rev-vdW-DF2//r2SCAN+rVV10 predicts that trimethylgallium adsorbed on a full inhibitor layer of butanethiol (bound by BuSH → C4H9S* + ½ H2; 5.6 per nm²), less one molecule per cell, on clean (100)-oriented TiN surface (A = 1.78 nm² per cell) (remark: not checked against measurements; the reference layer relaxed to a lower form) has a molecular adsorption energy (negative if bound) of -0.37 eV.

r2SCAN+rVV10 gives (cyclopentadienyl)tris(dimethylamido)hafnium adsorbed on a full inhibitor layer of (dimethylamino)dimethyl(octyl)silane (bound by SiMe2(nOct)(NMe2) → SiC11H26N* + CH3*; 1.3 per nm²), less one molecule per cell, on W(110) (clean surface) (A = 1.48 nm² per cell) (remark: not checked against measurements; the inhibitors move aside, over an unknown barrier) a molecular adsorption energy (negative if bound) of -2.13 eV.

transition-state theory on ωB97M-V//r2SCAN+rVV10 predicts that the reaction [C7H7N]H* + Hf(NMe2)4 → [C7H7N]Hf(NMe2)3* + HNMe2 (Hf(NMe2)4 = tetrakis(dimethylamido)hafnium) at a full inhibitor layer of p-toluidine (bound by toluidine + OH* → C7H8N* + H2O; 4.2 per nm²) on a-HfO2 slab with 6.7 surface OH per nm² (surface cell area 1.19 nm², p = 10 Pa) (remark: not checked against measurements; from a constrained structure, not a true saddle; one patch of a glass that a learned potential made; with estimated vibrations) has a log10 of the first-order rate constant for reaction of the adsorbed species, in s⁻¹, at 250 °C of -35.1.

transition-state theory on optB88-vdW//r2SCAN+rVV10 predicts that the reaction [C4H9S]* + HfCpCl3 → Cl* + [C4H9S]Hf(C5H5)Cl2 (HfCpCl3 = trichloro(cyclopentadienyl)hafnium) at a full inhibitor layer of butanethiol (bound by BuSH → C4H9S* + ½ H2; 5.7 per nm²), less one molecule per cell, on Ru(0001) (clean surface) (surface cell area 1.57 nm², p = 10 Pa) (remark: not checked against measurements; from a constrained structure, not a true saddle; with estimated vibrations) has a log10(r_net / s⁻¹) per site at 150 °C, competing reactions neglected of -14.1, a log10(r_net / s⁻¹) per site at 250 °C, competing reactions neglected of -11.8 and a log10(r_net / s⁻¹) per site at 350 °C, competing reactions neglected of -10.3.

transition-state theory on rev-vdW-DF2//r2SCAN+rVV10 predicts that the reaction Ru(tmm)(CO)3 → Ru(tmm)(CO)2* + CO* (Ru(tmm)(CO)3 = tricarbonyl(trimethylenemethane)ruthenium) at a full inhibitor layer of hexanethiol (bound by HexSH → C6H13S* + ½ H2; 6.1 per nm²), less one molecule per cell, on Cu(111) (clean surface) (surface cell area 1.48 nm², p = 10 Pa) (remark: not checked against measurements; an unconfirmed saddle; the inhibitors move aside, over an unknown barrier; with estimated vibrations) has a log10 of the first-order rate constant for reaction of the adsorbed species, in s⁻¹, at 250 °C of -16.4.

transition-state theory on r2SCAN+rVV10 gives the reaction OMe* + MoOCl4 → MoOCl4(OMe)* (bound by one of its O in the place of that OMe) on (101) surface of α-cristobalite SiO2 at a coverage of 4.9 OCH3 nm⁻² (surface cell area 1.63 nm², p = 10 Pa) (remark: this method missed its lab check on sticking probabilities; an unconfirmed saddle; with estimated vibrations) an Arrhenius activation energy at 250 °C, relative to the adsorbed state of 1.24 eV, a log₁₀ of the Arrhenius prefactor for the surface reaction starting from the adsorbed state, in s⁻¹, at 250 °C of 11.8, a log10 of the first-order rate constant for reaction of the adsorbed species, in s⁻¹, at 250 °C of -0.1, a log10(k_rev/s⁻¹) at 250 °C of 2.6 and a log10 of the forward rate per site in s⁻¹ at 250 °C, ignoring the reverse reaction of -7.3.

transition-state theory on r2SCAN+rVV10 predicts that the reaction [C6H6N]* + WOCl4 → Cl* + [C6H6N]WOCl3 at a full inhibitor layer of aniline (bound by aniline + OH* → C6H6N* + H2O; 4.5 per nm²) on a-Al2O3 slab with 7.2 surface OH per nm² (surface cell area 1.11 nm², p = 10 Pa) (remark: not checked against measurements; from a constrained structure, not a true saddle; one patch of a glass that a learned potential made; the constraint may raise the top; the slab has a lower form; with estimated vibrations) has an Arrhenius activation energy at 400 °C, relative to the adsorbed state of 2.15 eV, a log₁₀ of the Arrhenius prefactor for the surface reaction starting from the adsorbed state, in s⁻¹, at 400 °C of 12.8, a log10 of the first-order rate constant for reaction of the adsorbed species, in s⁻¹, at 400 °C of -3.3 and a log10 γ (γ = reaction probability per collision) at 400 °C of -17.2.